DFT results

SiHN(CH₃)₂* dissociation into N(CH₃)₂* and SiH* on Mo(111) / harmonic transition-state theory on optB88-vdW//rev-vdW-DF2 (remark: the same calculation in rev-vdW-DF2 missed its lab check on barriers) / log10 of the forward rate constant in s⁻¹ (200 °C): 9.0 / log10 of the forward rate constant in s⁻¹ (300 °C): 9.8 / log10 of the forward rate constant in s⁻¹ (400 °C): 10.4 / log10 of the backward rate constant in s⁻¹ (300 °C, per site at unit coverages): 6.9
NBN* → BN* + N* on Rh(211) / harmonic transition-state theory on rev-vdW-DF2 (remark: this method missed its lab check on barriers; the barrier may be too low, as DFT didn't follow the whole path) / log10 of the forward rate constant in s⁻¹ (200 °C): 6.5 / log10 of the forward rate constant in s⁻¹ (300 °C): 7.6 / log10 of the forward rate constant in s⁻¹ (400 °C): 8.4 / log10 of the backward rate constant in s⁻¹ (300 °C, per site at unit coverages): 2.8